We ran r2SCAN on HSE06 geometries on the F–Mg complex (F_i–Mg_Si) in 4H-carborundum (space group #186) (4H polytype, charge 0, spin 1/2, on the quasi-cubic site of Si, about Cs symmetry, nucleus: C with 3 Si at 1.85 to 1.86 Å and 1 Mg at 2.19 Å, with the most spin) (remark: in a test radical the isotropic part was over 25% off the all-electron value) and found that its A_iso(¹³C) is 100 MHz and its dipolar part of the ¹³C hyperfine interaction, (A∥ − A_iso)/2 is 57.5 MHz.
We ran r2SCAN with a full core hole on an O atom (neighbours Zn at 1.97 Å (which has 4 O), In at 2.09 Å (5 O), In at 2.17 Å (6 O), In at 2.28 Å (5 O)) in amorphous In-Zn oxide (In:Zn = 1:2) (defect-free, quenched sample 6, 1 eV broadening, energy scale calibrated to ZnO's measured peak) (remark: not checked against measurements; a learned potential made the glass) and found that its O K-edge XAS peak cross-section (1st of 2 peaks) is 0.73 Mb and its peak absorption cross section at the oxygen K edge (2nd peak out of 2) is 1.14 Mb.
When the reaction Ni(tmeda)Cl2* → Ni(CH3N(CH3)CH2CHN(CH3)CH3)Cl2* + H* on Al/Ni-terminated NiAl(110) precovered with 11.0 H per nm² (1.64 nm² cell, tmeda: tetramethylethylenediamine) is calculated with optB88-vdW//rev-vdW-DF2 (remark: the same calculation in rev-vdW-DF2 missed its lab check on clean surfaces' barriers; the surface itself rearranges), the forward activation barrier from the adsorbed reactant is 2.74 eV, the transition-state energy relative to the gas-phase reactant is 0.67 eV and the E_TS(covered) − E_TS(clean), both relative to the gas phase is 0.16 eV.
When interstitial oxygen near the interface between amorphous HfO2 and the underlying amorphous InGa3Zn2O8 (interface 1, 0.2 Å into a-InGa3Zn2O8, bonds to 1 Hf + 1 O + 1 Zn (q = 0) and to 1 Hf + 1 In + 1 Zn (q = -2)) is calculated with TASK (remark: one site in one model; a metastable level in HSE06; the glass itself may hold the carrier; includes a wider rearrangement of the stack; the defect moves or rebonds away from this site; not converged with the cell's size; its depth differs with its charge; the same calculation in HSE06 missed its lab check), the E_t − E_v (-1/-2), a-InGa3Zn2O8 is 0.51 eV.
We ran a collision-limit estimate on ωB97M-V//PBE0-D3(BJ) on the gas-phase reaction Zn(Me-amd)2 → Zn(Me-amd) + Me-amd (Me-amd: N,N'-dimethylacetamidinato) (remark: not checked against measurements) and found that its upper bound on log10(k∞/s⁻¹) at 200 °C is -18.9, its upper bound on log10(k∞/s⁻¹) at 300 °C is -11.9 and its upper bound on log10(k∞/s⁻¹) at 400 °C is -7.1.
When a shorted Hf0.5Zr0.5O2-based FeCAP (Pca21 phase, (111) orientation) with Pt(111) electrodes (6 cation planes thick, ordered alloy, fcc Pt strained to fit the film, abrupt single-domain model, polarization counted from cubic fluorite, with Al in place of all the outermost cations and 1/2 O removed for each outermost cation at its top interface) is calculated with r2SCAN+rVV10 (remark: not checked against measurements; an electrode reconstructed), the difference in electron barrier height averaged over both contacts (upward minus downward polarisation) is 0.30 eV and the V_TE at which both polarities are equally favorable in energy (first-order estimate) is -0.20 V.
When the band of the O-H stretch of hydrogen-bonded OH bonded to Si (one mode per cell) at the reacting site after the step O-MoOCl3* + NH3 → O-MoOCl2(NH2)* + HCl (earlier: MoOCl4 binds at O-H and loses Cl as HCl) on α-cristobalite SiO2(101) with 4.9 single silanols per nm² (1.6 nm² cell) is calculated with rev-vdW-DF2 (remark: not checked against measurements; the product may have lower forms), the infrared intensity per cell for polarization perpendicular to the surface is 310 km/mol.
We ran r2SCAN on S migration by the interstitial mechanism in Ni2Al3 (space group P-3m1) (at rest S takes a site of Ni and pushes that atom out, at the highest saddle for diffusion in three dimensions, S next to 5 Al, host Ni displaced off the lattice sites) and found that its S vibrational energy ħω (lowest of three modes, frozen host lattice) is 30 meV, its intermediate ħω of the three localized S modes in a rigid host lattice is 34 meV and its vibrational quantum hν of S in a rigid host (stiffest of three modes) is 40 meV.
When SiHCl2 on the Ni-terminated (100) surface of δ-Ni2Si (axes b < a < c) bearing 5.7 CO species per nm² (surface cell area 1.05 nm²) is calculated with rev-vdW-DF2 (remark: this method missed its lab check on clean surfaces; the layer rearranges into a higher form than its reference, and a lower one may exist), the formation energy referenced to gas-phase HCl, SiH4 and H2 is -2.76 eV and the change in E_ads with respect to the pristine surface (positive = less strongly bound) is 0.61 eV.
We ran PBEsol on r2SCAN geometries on La on Os's site in OsAl (space group Pm-3m) (rich limits set by the pure elements or spontaneous vacancies, ignoring other compounds) (remark: not checked against measurements) and found that its heat of solution of bulk lanthanum at the Os-rich limit is 2.78 eV and its heat of solution of bulk lanthanum at the Al-rich limit is 2.08 eV.
When V_As near the In0.5Al0.5As/In0.5Ga0.5As(001) interface, with the In0.5Al0.5As pseudomorphic (5.1 Å deep in In0.5Al0.5As from interface 1, site coordinated by 2 Al and 2 In) is calculated with HSE06 (remark: one site in one model; one charge is only metastable; this method missed its lab check), the +1/0 CTL relative to the In0.5Ga0.5As VBM is 0.84 eV, the E_c − E(+1/0), In0.5Ga0.5As is -0.32 eV, the +1/0 CTL relative to the In0.5Al0.5As VBM is 1.06 eV, the E_c − E(+1/0), In0.5Al0.5As is 0.27 eV, the +1/-1 CTL relative to the In0.5Ga0.5As VBM is 0.75 eV and the E_c − E(+1/-1), In0.5Ga0.5As is -0.23 eV.
When a Ga atom (bonded to 5 O; 3.75 Å from the defect) at an O vacancy holding one H (charge -1; as H on metal; the missing O was bonded to 3 Ga; nearest metals Ga at 2.0 Å, Ga at 2.0 Å, Ga at 2.6 Å, Ga at 2.7 Å and Ga at 3.0 Å) in a-Ga2O3 is calculated with HSE06 on r2SCAN geometries (remark: such values missed their lab check; a learned potential made the glass; metals trap two of the electrons), the quadrupole interaction constant C_Q of the ⁷¹Ga nucleus is 20.9 MHz.